r2SCAN with a full core hole predicts that an O atom (of a hydroxyl; neighbours Zn at 1.97 Å (which has 4 O), Ga at 2.21 Å (5 O), In at 2.25 Å (6 O); H at 0.968 Å; 0.97 Å from the defect) at interstitial H (charge +1; as a hydroxyl; nearest metals Zn at 2.5 Å, Ga at 2.7 Å, In at 2.8 Å, Zn at 2.9 Å and Zn at 3.0 Å) in low-density a-InGaZnO4 (ρ = 5.53 g/cm³) (remark: such values missed their lab check; a learned potential made the glass) has a change in oxygen K-edge X-ray absorption onset energy from that of the same atom without the defect of 2.07 eV and an O K-edge XAS centroid shift vs. the same atom in the defect-free structure of 0.65 eV. HSE gives carbon incorporated on the oxygen sublattice neighboring tin incorporated on the hafnium sublattice in m-HfO2 (on the O site with 3 Hf neighbours at a mean 2.08 Å, net spin 0 μB at charge +2 and 1 μB at charge +1, in a metastable form at charge +1) (remark: it has rearranged away from the named sites; one charge is never the lowest (negative U); such values missed their lab check) a relaxation energy in charge state +2, from the equilibrium geometry of charge state +1 of 1.20 eV, a Huang–Rhys factor in charge state +2, starting from the geometry of charge state +1 of 40, an effective phonon energy ħΩ in charge state +2, along the +2/+1 configuration coordinate of 25 meV, a relaxation energy in charge state +1, from the equilibrium geometry of charge state +2 of 0.92 eV, a Huang–Rhys factor in charge state +1, starting from the geometry of charge state +2 of 36 and an effective phonon energy ħΩ in charge state +1, along the +2/+1 configuration coordinate of 20 meV. ωB97M-V/SMD//B3LYP-D4 with no outer waters gives [RuI2(H2O)4]⁺ in aqueous solution (octahedral, doublet) an IAO charge on Ru of 1.11 e, an average IAO charge per I ligand of -0.54 e, an IAO charge per coordinated H2O (avg.) of 0.24 e, a max q_IAO(H) of 0.452 e and a spin population ρs(Ru) of 0.96. HSE06 on r2SCAN geometries gives an In atom (bonded to 4 O; to 5 O without the defect; 2.20 Å from the defect) at an O vacancy holding one H (charge +1; as H on metal; the missing O was bonded to 2 In and 1 Ga; nearest metals Ga at 1.7 Å, In at 2.2 Å, In at 2.3 Å, In at 3.6 Å and In at 3.7 Å) in In-Ga-O in the amorphous phase (In:Ga at. ratio 1:1) (remark: such values missed their lab check, which had only other elements; a learned potential made the glass) an indium-115 quadrupolar coupling C_Q of 284 MHz. HSE gives Ni on Cd's site in Mg3CdTe4 [P-43m] (an ordered alloy, with the pure elements as reservoirs) (remark: a hybrid suits this metal reservoir poorly; not checked against measurements) a formation energy with the Fermi level at midgap of 0.86 eV, a stable charge state q at midgap EF of 0.00 e, an E_form at the VBM (q = 0) of 0.86 eV and an E_form at the VBM (q = -1) of 2.52 eV. HSE06 on r2SCAN geometries gives the recoil ejection of F from the surface of ZrO2(-111) (monoclinic, fluorinated, 18.0 F/nm²) (kick along the outward normal to the F atom, which has 2 F-Zr bonds to the surface and lies 0.86 Å below the highest atom, 1.33 nm² cell at 0 K) (remark: not checked against measurements) a single-point removal energy of neutral F with no geometry optimization of 6.67 eV. r²SCAN predicts that the C-Cl pair (interstitial C and Cl off-centre on a vacant Ru site) in Ru [P63/mmc] (96-site supercell) (remark: not checked against measurements; may include binding to the vacancy beside Cl; the interaction reaches far, so further shells and periodic images may matter) has a maximum binding energy among the configurations examined (attraction positive) of 0.575 eV. r2SCAN ΔSCF gives the nearest metal to an H on metal at an O vacancy holding two H (charge 0) in In-Zn-O in the amorphous phase (In:Zn at. ratio 2:1) (remark: not checked against measurements; a learned potential made the glass; some sites aren't minima in HSE06; some sites include a lasting rearrangement of the glass) an In 3d ⟨ΔEb⟩ over 12 In sites (zero at the mean In binding energy of the film without defects) of -0.06 eV, an In 3d BE shift vs. the defect-free film's In mean (lowest of 12 In sites) of -0.55 eV, a XPS binding-energy shift of In 3d from the indium average in the defect-free film (highest value among 12 sites where the probed atom is In) of 0.22 eV, an In 3d binding energy shift scatter (1σ, 12 sites where the selected atom is In) of 0.26 eV, an In 3d core-level binding energy shift relative to the In average in the defect-free film, averaged over the 6 sites bonded to 4 O and 1 H of 0.07 eV and an In 3d core-level binding energy shift relative to the In average in the defect-free film, averaged over the 5 sites bonded to 5 O and 1 H of -0.27 eV.